First-principles data

With r2SCAN, we obtain for MgAlF5 (space group C2/c) a rigidity modulus of 51 GPa and a Young's modulus (Y) of 120 GPa.